Simulation summary

compound & space group & system & experimental value & theory & result \\
\hline
NaRbSeO$_3$ & P-3m1, no. 164 & - & - & r2SCAN & slope of E$_g$ versus pressure 2.0 meV/GPa; theoretical band gap volume deformation potential -0.07 eV; theoretical rate of change of the minimum vertical gap with the natural logarithm of volume -0.45 eV; bulk modulus 35.3 GPa \\
Pt$_5$Mn & Cmmm, no. 65 & - & - & r2SCAN & reflectivity (450 nm) 64 %; reflectivity (550 nm) 66 %; reflectivity (633 nm) 67 %; reflectivity (650 nm) 67 % \\
triclinic C16H20AuN4NaO4S6 & P-1 & - & - & HSE06 & theoretical band gap 2.17 eV \\
SnCrCuS$_4$ & Imma, no. 74 & - & SnCrCuS4 (cubic, Fd-3m): density 4.51 g/cm³ & r2SCAN & shear modulus μ 45.5 GPa; modulus of elasticity 116 GPa; Poisson's ratio 0.28; crystallographic density D$_x$ 4.55 g/cc; bulk modulus 87.8 GPa; universal elastic anisotropy (A$_U$) 0.27 \\
K$_2$RbCsI$_4$ & P2/m, no. 10 & - & - & r2SCAN+rVV10 & energy separation between the two highest valence bands 0.00 eV \\
InNi$_6$Ti & P4/mmm, no. 123 & - & - & r2SCAN & average Bader volume per Ti atom 8.8 Å3; average Bader volume per Ni atom 12.2 Å3; average Bader volume per In atom 14.0 Å3 \\
Ta$_2$ScMgN$_4$ & P2/m, no. 10 & - & - & r2SCAN & hyperbolic bandwidth 1.08 eV; average interband ε₂ between 800 and 2500 nm 8.2 \\
La2FeSnO6 & R-3 & - & - & HSE06 & theoretical E$_g$ (direct) 3.12 eV; theoretical fundamental gap including spin–orbit effects 3.02 eV \\
Fe5Al4 & I4/mmm & - & - & r2SCAN & mean Bader effective charge Q$_B$ of Fe -0.73 e; mean Bader effective charge Q$_B$ of Al 0.91 e \\
KAg2SbS3 & P-1 & - & - & r2SCAN & number of electrons in occupied 3p states per K atom 6.0; centre of gravity of the occupied K 3p states with respect to the top of the valence band -13.73 eV; number of electrons in occupied 4d states per Ag atom 9.8; centre of gravity of the occupied Ag 4d states with respect to the top of the valence band -3.32 eV; number of electrons in occupied 5s states per Sb atom 1.7; centre of gravity of the occupied Sb 5s states with respect to the top of the valence band -8.86 eV \\
HgBiKBr$_6$ & P312, no. 149 & - & - & r2SCAN+rVV10 & principal EFG component V$_{zz}$ at the K site -0.114 ×10²¹ V/m²; electric field gradient asymmetry η at the potassium nucleus 0.00; size of the K NMR quadrupolar coupling C$_Q$ 0.166 MHz; highest K NQR frequency 0.083 MHz; principal EFG component V$_{zz}$ at the Bi site 0.39 ×10²¹ V/m²; electric field gradient asymmetry η at the bismuth nucleus 0.00 \\
ScPdBa$_2$O$_6$ & Fm-3m, no. 225 & - & - & r2SCAN & d ln μ/d ln V of the magnetic moment μ 0.17; bulk modulus 150 GPa \\
BaCaZn2Si2 & P-3m1 & - & - & r2SCAN & bulk modulus K 54 GPa \\
CsTaSiS5 & P-1 & - & - & r2SCAN+rVV10 & principal EFG component V$_{zz}$ at the Cs site 3.32 ×10²¹ V/m²; electric field gradient asymmetry η at the cesium nucleus 0.78; size of the Cs NMR quadrupolar coupling C$_Q$ 0.275 MHz; highest Cs NQR frequency 0.055 MHz; principal EFG component V$_{zz}$ at the Ta site 10.6 ×10²¹ V/m²; electric field gradient asymmetry η at the tantalum nucleus 0.29 \\
Zn$_3$TeO$_6$ & R-3, no. 148 & - & - & r2SCAN & energy separation between the two highest valence bands 0.06 eV \\
C$_{12}$H$_{13}$NO$_3$ & P2$_1$, no. 4 & - & - & r2SCAN+rVV10 & E_above_hull 158 meV/atom; cohesive energy E$_c$ 4.97 eV atom⁻¹; crystallographic density D$_x$ 1.44 g/cc \\
C$_3$N & Cmmm, no. 65 & - & - & r2SCAN+rVV10 & DOS(E$_F$) 0.003 per eV per atom \\
Au2AgSn & Fm-3m & 119Sn Mössbauer spectrum & - & r2SCAN & Sn Mössbauer shift δ (w.r.t. CaSnO$_3$ or SnO$_2$) 2.54 mm/s; QS(Sn) 0.00 mm/s \\
SrPt4Sn12 & Im-3 & - & - & r2SCAN & number of electrons in occupied 5d states per Pt atom 9.0; centre of gravity of the occupied Pt 5d states with respect to the Fermi energy -3.61 eV; number of electrons in occupied 5s states per Sn atom 1.5; centre of gravity of the occupied Sn 5s states with respect to the Fermi energy -7.04 eV; number of electrons in occupied 5p states per Sn atom 2.6; centre of gravity of the occupied Sn 5p states with respect to the Fermi energy -2.85 eV \\
Zn$_5$Te$_4$Se & P3m1, no. 156 & - & - & HSE06 & theoretical E$_g$ (direct) 1.51 eV; theoretical fundamental gap including spin–orbit effects 1.20 eV; theoretical E$_g$^dir (with SOC) 1.20 eV \\
Hf2GaAl5 & Pbam & - & - & r2SCAN & mean Bader effective charge Q$_B$ of Hf 0.79 e; mean Bader effective charge Q$_B$ of Ga -0.99 e; mean Bader effective charge Q$_B$ of Al -0.12 e \\
Pd$_6$Sb$_2$As & P-62m, no. 189 & - & - & r2SCAN & ε″ (interband, 3 eV) 9.6; ε″ (interband, 5 eV) 6.6 \\
Mg$_2$YLa & P4/mmm, no. 123 & - & - & r2SCAN & La-5d N(E$_F$) per eV per La atom 1.38; La-4f N(E$_F$) per eV per La atom 0.11; Y-4d N(E$_F$) per eV per Y atom 1.23 \\
C$_{10}$H$_{16}$Cl$_2$N$_4$O$_8$ & P-1, no. 2 & - & - & r2SCAN+rVV10 shifted to the HSE06 gap & long-wavelength index of refraction 1.65; high-frequency dielectric constant 2.72; n at 589 nm 1.67; Δn (long-wavelength limit) 0.165; refractive-index anisotropy at 589 nm 0.176; Abbe number V$_d$ 49 \\
Sn$_3$AuRh$_4$Sr$_2$ & P-4m2, no. 115 & - & - & r2SCAN & hyperbolic bandwidth 0.00 eV; average interband ε₂ between 800 and 2500 nm 39 \\
Al$_5$V$_4$ & I4/mmm, no. 139 & - & - & r2SCAN & reflectivity (450 nm) 55 %; reflectivity (550 nm) 56 %; reflectivity (633 nm) 53 %; reflectivity (650 nm) 52 % \\
IrGaYO$_6$ & P-31c, no. 163 & - & - & r2SCAN & effective mass of electrons in the (001) plane 1.6 m_0; m$_e$* along c 5.1 m_0 \\
Ti5O2 & C2/c & - & - & r2SCAN & C$_{44}$ 108 GPa; C$_{55}$ 98.1 GPa; C$_{66}$ 62.7 GPa; C$_{15}$ 6.1 GPa; C$_{25}$ 1.3 GPa; C$_{35}$ -14.3 GPa \\
Ti3Cu4In2 & P-3m1 & - & - & r2SCAN & C$_{abs}$/V of a small sphere in water (400–700 nm) 14 μm²/μm³; C$_{abs}$/V of a small sphere in water (700–1350 nm) 5.1 μm²/μm³ \\
Ca2TiRh4As3 & P-4m2 & - & - & r2SCAN & DOS(E$_F$) 0.48 per eV per atom \\
SnAu$_2$Y & Fm-3m, no. 225 & - & - & r2SCAN & free-carrier plasma frequency 6.78 eV; square root of the mean-square Fermi velocity 11.1 ×10⁵ m/s; resistivity–mean free path product (ρλ) 12.0 ×10⁻¹⁶ Ω m² \\
BiCd$_4$O$_{10}$B$_3$ & Cm, no. 8 & - & - & r2SCAN & average Bader volume per Bi atom 17.6 Å3; average Bader volume per Cd atom 14.4 Å3; average Bader volume per B atom 1.6 Å3; average Bader volume per O atom 14.0 Å3 \\